crystal, case, theory, remark, result
BCl3 adsorbed on bare 4H-SiC(11-20), "coverage 0.93 per nm², reacted: split into BCl2 (on C and Si) and Cl (on Si), 1 B-Cl bond opened", ωB97M-V//r2SCAN+rVV10, the same calculation in r2SCAN+rVV10 missed its lab check; other products may be lower, reactive adsorption energy from the gas (negative if exothermic) -3.60 eV
SiO2 on the polar planes of SiC (4H polytype), C atom (bonded to 4 Si at 1.83 to 2.18 Å; 3.1 Å from the defect's centre; 1.3 Å into the 4H-SiC from the interface at the Si face (0001) of 4H-SiC) at a C vacancy (charge -2; 3.8 Å into the 4H-SiC from the interface at the Si face (0001) of 4H-SiC) in a stack, PBEsol ΔSCF on HSE06 geometries, atoms' shifts narrowly missed their lab check; one small model of the interface, "change in the same atom's C 1s binding energy on introducing the defect -1.35 eV; C 1s core-level shift in the initial-state approximation, with respect to the same atom in the absence of the defect -1.15 eV; final-state relaxation contribution to the C 1s BE shift vs. the same atom with no defect -0.20 eV"
Q³ α-cristobalite SiO2(101) surface (4.9 SiOH nm⁻²), "band of the torsion of OH bonded to Si (the lower in wavenumber of 2 such; one mode per cell) at the reacting site after the step O-H* + SiMe3(NEt2) → O-SiMe2(NEt2)* + CH4, 1.6 nm² cell", DFT (PBEsol), "not checked against measurements; the product may have lower forms; less sure, as it couples to atoms that were held; rough, from few k-points", "integrated IR absorption intensity per cell, summed over both in-plane polarisations 140 km/mol"
"Ti occupying Al sites at a symmetric tilt boundary in CsCl-type RuAl (Σ = 5, boundary plane (210), tilt axis [001])", 2.51 solute atoms per nm², r2SCAN + Landauer transport, this method missed its lab check on pure metals' clean boundaries; the solute hardly binds there; the solute's site lies off the boundary plane; may not be converged, ΔγGB (specific resistance change from the clean GB) 0.11 fΩ m²; Sharvin-corrected specific resistance 1.92 fΩ m²; mean electron reflection probability 71.9 %; specific Landauer conductance (per unit area) 0.3753 ×10¹⁵ S/m²
SiH3 on Si-terminated IrSi(011) (cell axes b < a < c) pre-covered with 5.7 F/nm², 1.57 nm² cell, optB88-vdW//rev-vdW-DF2, the same calculation in rev-vdW-DF2 missed its lab check on clean surfaces; the surface itself rearranges; the layer rearranges into a lower form than its reference; an adsorbed state may be short-lived, formation energy relative to SiH4(g) and H2(g) -1.43 eV
gaseous AlEt3, name: triethylaluminium, binary-encounter-Bethe (BEB) theory on G0W0 levels//ωB97X-D3(BJ), not checked against measurements, ionization rate constant Kiz for Maxwellian electrons at Te = 2 eV 5.8e-16 m³/s; ionization rate constant Kiz for Maxwellian electrons at Te = 3 eV 4.7e-15 m³/s; ionization rate constant Kiz for Maxwellian electrons at Te = 5 eV 3.1e-14 m³/s; ionization rate constant Kiz for Maxwellian electrons at Te = 10 eV 1.6e-13 m³/s
Ru substituting for Cu at the coincidence interface of Al-terminated θ-CuAl2(001) with O-terminated α-quartz SiO2(0001), "substituting for Cu 2.1 Å from the interface plane, one solute atom per 1.08 nm², matched at 3:5 surface cells, rotated by 15°, SiO2 strained by 3.5% and -0.4%", r2SCAN meta-GGA, "not checked against measurements; an idealized interface, with no sites tried inside the SiO2; the partner has distorted", "solute segregation energy, referenced to a substitutional site in bulk CuAl2 (negative values favour segregation) -0.46 eV"
alpha-GaN, "defect pair of F replacing N and Zn replacing Ga, charge 0, spin 1/2, about C1 symmetry, nucleus: Ga with 4 N at 1.94 to 1.95 Å, 3.16 Å from the atom with the most spin", HSE06 hybrid DFT, this charge is never the stable one, ⁶⁹Ga quadrupole coupling constant -2.92 MHz; quadrupolar asymmetry parameter ηQ 0.63; atomic spin population (Voronoi partitioning) 0.010 electrons; s-orbital spin population in the atom's PAW sphere 0.004 electrons; atomic p spin population ρp (PAW sphere) 0.004 electrons; d-orbital spin population in the atom's PAW sphere 0.002 electrons
substitutional silicon on an titanium site in a-Ti35Al15N50, mean over sites, PBEsol on r2SCAN geometries, not checked against measurements; a learned potential made the glass; some hops don't start from their lowest state; only 2 sites gave a value; sites were chosen for an easy hop of the host's atom, "energy gained on bringing a Ti vacancy from far away to a neighbouring site 0.10 eV; ΔQ relative to Ti self-diffusion (ΔEm − Eb, vacancy mechanism, Eb > 0 for attraction) 0.02 eV"
In-Zn-O in the amorphous phase (In:Zn at. ratio 1:3), "O atom (bonded to 3 In and 2 Zn; to 2 In and 2 Zn without the defect; 3.72 Å from the defect) at an O vacancy with one H 3.4 Å away (charge -1; as H on metal; the missing O was bonded to 3 In and 1 Zn; the metals nearest to the vacant site are In at 1.7 Å, Zn at 2.0 Å, Zn at 2.2 Å, Zn at 2.7 Å and Zn at 3.0 Å)", r2SCAN meta-GGA, "not checked against measurements; a learned potential made the glass; it may ionize in a larger cell; metals trap two of the electrons, and in HSE06 such forms are almost never as stable as charge +1; without the cell's charged background, about 0.2 eV higher per unit of positive charge; with the core hole its sign may differ", "O 1s binding energy shift in the initial-state approximation, relative to the O mean in the pristine film -0.20 eV; O 1s binding energy shift in the initial-state approximation, relative to the same atom without the defect -0.08 eV"
In adatom at a close-packed Mo(110) step, -, r2SCAN+rVV10, this method missed its lab check on metal adatoms; the slab's magnetism may be an artefact, "adatom binding energy at the foot of the step, relative to the free atom (negative if bound) -4.091 eV"
"aq. HO2⁻ oxidation of SiH2(OH)-SnH3 (Si-Sn bond, cluster model for SiGeSn)", "3 further explicit waters, etchant at 1 mol/L, multistep oxidation", LC-ωPBE-D3(BJ)/SMD//B3LYP-D4, this method missed its lab check; the change with temperature is unreliable, log10 of the pseudo-first-order Eyring rate constant per bond in s⁻¹ at 80 °C and 1 mol/L etchant 6.1
"Ge dangling bond backed by Si_2Ge, with added F, in the interface region of SiO2 on a strain-relaxed Si0.75Ge0.25(001) substrate", 0.9 Å into the Si0.75Ge0.25 from interface 1, HSE06 hybrid DFT, "one site in one model; the site was built around H, so may be tight; a lower structure may be missing; not checked against measurements", "passivation energy referenced to molecular F2 (negative = exothermic, EF at mid-gap of Si0.75Ge0.25) -4.04 eV; passivation energy E_pass (HF in, 1/2 H2 out, negative = exothermic) at midgap Fermi level of Si0.75Ge0.25 -1.14 eV"
non-crystalline Ta2O5, "reaction Ta-O + HBr → Ta-Br + H-O of one molecule with one Ta-O bond, at one 1.89 Å bond picked for a low transition state, with the attacked Ta bonded to 5 O, and the leaving O to 2 Ta at an angle of 160° to the bond", r2SCAN+rVV10, this method missed its lab check on reaction energies; a learned potential made the glass; the search is unsure in glasses with a metal; the molecule splits at another bond first; the attacked bond doesn't fully break, product-state energy with the free molecule plus empty glass as the zero of energy (negative = more stable) 0.16 eV
clean TiN(100) surface after uptake of 5.6 I atoms/nm², 0.71 nm² cell, r2SCAN+rVV10, -, work function 5.53 eV; change in work function from the unmodified surface 2.72 eV
"In-Ga-Zn oxide (amorphous, 1:1:2 metal atomic ratio)", "O atom (bonded to 3 In and 1 Zn; 2.66 Å from the defect) at interstitial H (charge +1; as a hydroxyl; nearest metals Zn at 2.4 Å, In at 2.6 Å, In at 2.7 Å, Zn at 2.9 Å and Zn at 3.0 Å)", LAK on r2SCAN geometries, such values missed their lab check; a learned potential made the glass, ¹⁷O C_Q 2.41 MHz